DFT results

At the r2SCAN level, Pt6Ni5Fe (space group Cmmm, No. 65) shows a net magnetic moment μ of 0.8 Bohr magnetons per atom. According to r2SCAN, VPu2Tl3S6 (space group C2/m, No. 12) has a net magnetic moment μ of 1.0 Bohr magnetons per atom.